Crystal & Symmetry & Method & Remark & Bulk over shear modulus & Longitudinal sound speed [km/s] & Transverse sound speed [km/s] & Mean sound speed [km/s] & Debye temperature [K] & Minimum lattice thermal conductivity [W/(m K)] \\
\hline
RhMo$_3$B$_3$ & No. 63 & r2SCAN & metallic, and in good metals electrons carry most of the heat & 1.75 & 7.74 & 4.40 & 4.90 & 657 & 1.9 \\
Ca$_6$Si$_2$O & No. 14 & r2SCAN & - & 1.17 & 5.77 & 3.65 & 4.01 & 409 & 0.85 \\
ordered HgTe$_{0.2}$Se$_{0.8}$ & No. 156 & r2SCAN+rVV10 & metallic, and in good metals electrons carry most of the heat & 4.27 & 2.87 & 1.21 & 1.37 & 131 & 0.30 \\
GaFeHf$_2$ & No. 123 & r2SCAN & metallic, and in good metals electrons carry most of the heat & 2.35 & 4.23 & 2.21 & 2.47 & 285 & 0.72 \\
V$_2$Pt$_3$S$_8$ & No. 55 & r2SCAN & - & 1.60 & 3.36 & 1.96 & 2.18 & 242 & 0.56 \\
Tl$_{11}$Rb$_8$ & No. 167 & r2SCAN & metallic, and in good metals electrons carry most of the heat & 1.55 & 1.82 & 1.07 & 1.19 & 100 & 0.18 \\
SnGaSc & No. 63 & r2SCAN & metallic, and in good metals electrons carry most of the heat & 1.61 & 4.64 & 2.70 & 3.00 & 324 & 0.74 \\
Mn$_6$Mg$_4$CsO$_{15}$ & No. 229 & r2SCAN+U & metallic, and in good metals electrons carry most of the heat & 1.57 & 7.21 & 4.24 & 4.70 & 627 & 1.8 \\
CaSr$_2$BaSb$_2$O & No. 107 & r2SCAN+rVV10 & - & 1.56 & 3.93 & 2.31 & 2.56 & 243 & 0.48 \\
WTaS$_4$ & No. 6 & r2SCAN+rVV10 & metallic, and in good metals electrons carry most of the heat & 1.50 & 3.90 & 2.31 & 2.56 & 288 & 0.67 \\
SrMg9Zn3 & C2/m & r2SCAN & metallic, and in good metals electrons carry most of the heat & 1.49 & 5.22 & 3.10 & 3.44 & 367 & 0.82 \\
AgYS$_2$ & No. 113 & r2SCAN & - & 2.17 & 4.81 & 2.57 & 2.87 & 305 & 0.71 \\
LaCrGeO5 & Pbam & r2SCAN+U & - & 2.28 & 6.94 & 3.65 & 4.08 & 531 & 1.5 \\
YSc2Pd4Zn & R-3m & r2SCAN & metallic, and in good metals electrons carry most of the heat & 4.15 & 4.03 & 1.72 & 1.94 & 221 & 0.61 \\
Na2SiAs2 & Ibam & r2SCAN & - & 2.60 & 3.82 & 1.92 & 2.16 & 223 & 0.51 \\
Y$_2$GeTe & No. 166 & r2SCAN+rVV10 & metallic, and in good metals electrons carry most of the heat & 1.51 & 4.65 & 2.76 & 3.06 & 302 & 0.62 \\
C8H12FeK2N12 & R-3 & r2SCAN+rVV10 & - & 3.03 & 4.25 & 2.03 & 2.29 & 299 & 0.89 \\
Sn$_3$Rh$_4$Sr$_2$As & No. 115 & r2SCAN & metallic, and in good metals electrons carry most of the heat & 3.32 & 4.27 & 1.98 & 2.23 & 239 & 0.59 \\
Pt$_2$Ir$_2$Rh$_4$W & No. 12 & r2SCAN & metallic, and in good metals electrons carry most of the heat & 1.89 & 5.38 & 3.00 & 3.34 & 408 & 1.1 \\
YSi$_3$ & No. 63 & r2SCAN & metallic, and in good metals electrons carry most of the heat & 1.39 & 6.87 & 4.16 & 4.60 & 513 & 1.2 \\
CuCaSrSb$_2$ & No. 36 & r2SCAN+rVV10 & metallic, and in good metals electrons carry most of the heat & 1.96 & 3.77 & 2.08 & 2.32 & 227 & 0.48 \\
Y$_7$La & No. 225 & r2SCAN & metallic, and in good metals electrons carry most of the heat & 1.62 & 3.73 & 2.17 & 2.41 & 221 & 0.43 \\
GaPd$_3$Ba$_3$ & No. 12 & r2SCAN & metallic, and in good metals electrons carry most of the heat & 2.38 & 2.71 & 1.41 & 1.58 & 152 & 0.32 \\
NbMnGaC & P-3m1 & r2SCAN & metallic, and in good metals electrons carry most of the heat & 1.56 & 6.46 & 3.80 & 4.21 & 533 & 1.4 \\